With DFT (PBEsol), we obtain for the SnGeSi(0 0 1) surface (C2/m, No. 12) (10.6 Å film, hydrogen-capped) an electron affinity of 3.8 eV.

With DFT (LDA), we obtain for the CuPt-ordered InGaSb2(11-20) surface (R3m, No. 160) (8.9 Å film) an electron affinity of 4.2 eV.

With DFT (LDA), we obtain for an ultrathin sheet of TiTe2 (R3m, No. 160) (1 layer) an electron affinity of 5.4 eV.

Calculations on the PbWS4(0 0 1) surface (I41/a, No. 88) (7.8 Å film) with DFT (PBEsol) yield an electron affinity of 5.1 eV.

With HSE06@PBE, we obtain for the (010) surface of Ga5AlP6 (Cm) (5.8 Å film) an electron affinity of 4.9 eV.

With DFT (r2SCAN), we obtain for the KLaTi2O6(1 0 0) surface (I-42m, No. 121) (5.5 Å film) an electron affinity of 1.8 eV.

With WC, we obtain for the (110) surface of CaMgGe (F-43m) (4.8 Å film) an electron affinity of 2.0 eV.

Calculations on a sheet of skippenite (Bi2Se2Te) (R-3m) (3 layers) with HSE06@PBE yield an electron affinity of 4.6 eV.